Computed values

With r2SCAN+SOC, we obtain for BaZn3Ga4 (P4/mmm) (remark: doubtful) a DOS within ~0.4 eV of EF of 0.352 states/eV per atom. Calculations on Cr(Sn) in cubic Ba₄PbSn₃O₁₂ (Im3̄m) (1 in 6) with r2SCANh (remark: doubtful: the run may have ended in a false, metastable or unconverged electronic or spin state) yield a computed max. energy gap near EF of 0.804 eV and a computed energy gap between occupied and unoccupied states of 0.000 eV. Calculations on Ga(Al) (site 2 of 2) in orthorhombic V₁₂Al₃Ge (Pmmm) (1 in 6) with r²SCAN yield a DOS within ~0.4 eV of EF of 1.281 states/eV per atom. Calculations on a (11-20) film of Mg4Pt2GaGe (about 11 Å thick (on the ordered crystal's own axes), with Ag for the outermost Mg) with HISS yield a work function φ of 4.67 eV. Calculations on HgIn2PbCl4 (C2/m) with HSE06 yield a computed max. energy gap near EF of 1.972 eV and a computed energy gap between occupied and unoccupied states of 1.972 eV. Calculations on Sr(Ir) in A15 Mo₃Ir (1 in 8) with r²SCAN yield an a-axis lattice constant of 5.019 Å, a mean dopant-site bond length (CN = 12) of 2.947 Å and a ΔV_atom/V_atom of 2.741 %. With PBEsol, we obtain for the hexagonal Zr₃NbC₂N₂(112̄0) surface (P6̄m2) (7.9 Å film) a work function φ of 3.66 eV. Calculations on Al(V) in orthorhombic MgVO₃ (Cmcm) (1 in 8) with r²SCAN (remark: doubtful: the cell's symmetry or starting geometry may have kept it from a lower structure) yield a substitutional energy of 0.15 eV. With SG4, we obtain for the hexagonal YZrB₄(112̄0) surface (P6/mmm) (9.6 Å film) (remark: doubtful: it includes the strain energy of another functional's geometry) a surface energy of 3.17 J/m^2. Calculations on the rhombohedral ordered Cd₀.₇₅Hg₀.₂₅S₀.₅Se₀.₅(112̄0) surface (R3m) (10.5 Å film) with HSE12 yield a computed direct gap Eg,dir of 2.213 eV. Calculations on monoclinic ordered CdS₀.₂Se₀.₄Te₀.₄ (Cm) with mBEEF (remark: doubtful: it includes the strain energy of another functional's geometry) yield a formation energy from the elements of -0.63 eV per atom. With r2SCAN+D4, we obtain for neutral Va(K) in rhombohedral potassium tribromide (R3̄m) (32-atom cell) a net spin magnetization integrated over the cell of 1 Bohr magnetons and a largest local spin magnetic moment μ_spin of 0.051 Bohr magnetons.